Calculated properties

Crystal & Symmetry & System & Functional & Remark & Result \\
\hline
Au6 Lu1 Y1 & R-3m & - & GGA-PBEsol & - & density of states within about 0.2 eV of the Fermi energy 0.415 states/eV per atom \\
Ge3 Si3 V1 W2 & Cm & under biaxial strain of -3% in the (001) plane & GGA-PBEsol & - & density of states within about 0.2 eV of the Fermi energy 0.311 states/eV per atom; energy relative to the unstrained structure 39.66 meV per atom; average in-plane stress (tensile positive) -16.20 GPa \\
Ge1 Pd1 Ti1 & P-62m & fixed TiCoGe cell & LDA & - & density of states within about 0.2 eV of the Fermi energy 0.575 states/eV per atom \\
rock salt titanium monocarbide & Fm-3m & - & optB88-vdW & - & density of states within about 0.2 eV of the Fermi energy 0.150 states/eV per atom \\
fluorite-type LaH2 & Fm-3m & - & GGA-PBEsol & - & density of states within about 0.2 eV of the Fermi energy 0.319 states/eV per atom; mean magnitude of the group velocity on the Fermi surface 5.061 10⁵ m/s \\
Ti4Si3Ge & Cmmm & +3.6% shear strain between [010] and [001] & r²SCAN & - & density of states within about 0.2 eV of the Fermi energy 0.489 states/eV per atom \\
Cu1 In1 Ni1 Pd1 & F-43m & - & PW91 & - & density of states within about 0.2 eV of the Fermi energy 0.536 states/eV per atom; mean magnitude of the group velocity on the Fermi surface 6.022 10⁵ m/s \\
Cu3 Mn1 & Pm-3m & - & LDA & not the ground state & density of states within about 0.2 eV of the Fermi energy 0.820 states/eV per atom; spin polarisation in the vicinity of the Fermi level -75.95 %; max. atomic spin moment m_s 3.349 μB \\
Ba1 Cu1 O4 Zr1 & I4mm & - & GGA-PBE & doubtful & density of states within about 0.2 eV of the Fermi energy 0.114 states/eV per atom \\
Hf1 Nb1 O6 Sr2 & P4/mmm & - & LDA & - & density of states within about 0.2 eV of the Fermi energy 0.230 states/eV per atom \\
NiAs-type PtSb & P6₃/mmc & - & SCAN & - & density of states within about 0.2 eV of the Fermi energy 0.445 states/eV per atom; mean magnitude of the group velocity on the Fermi surface 7.575 10⁵ m/s \\
orthorhombic Ag₃Sn & - & under biaxial strain of -1.5% in the (001) plane & GGA-PBE & - & density of states within about 0.2 eV of the Fermi energy 0.298 states/eV per atom; average in-plane stress (tensile positive) -0.903 GPa \\
InScBiI & P-6m2 & - & r²SCAN & - & density of states within about 0.2 eV of the Fermi energy 0.576 states/eV per atom \\
Ir1 Mn1 & P4/mmm & -1.5% [110] uniaxial strain & GGA-PBEsol & - & density of states within about 0.2 eV of the Fermi energy 0.964 states/eV per atom; mean magnitude of the group velocity on the Fermi surface 4.927 10⁵ m/s; spin polarisation in the vicinity of the Fermi level 11.65 % \\
Ge1 Si1 V1 & Fdd2 & fixed MoGeSi cell & GGA-PBEsol & - & density of states within about 0.2 eV of the Fermi energy 0.638 states/eV per atom \\
Heusler TiRu₂Al & - & - & PW91 & - & density of states within about 0.2 eV of the Fermi energy 0.903 states/eV per atom; mean magnitude of the group velocity on the Fermi surface 3.308 10⁵ m/s \\